Sc4CdSnC2 [P-6m2] / LDA / crystallographic density D_x: 5.204 g/cm³ / average distance from each atom to its closest neighbor: 2.472 Å / lattice constant a: 3.277 Å / length of lattice vector c: 14.93 Å / mean distance between the scandium site and the 3 closest atoms: 2.245 Å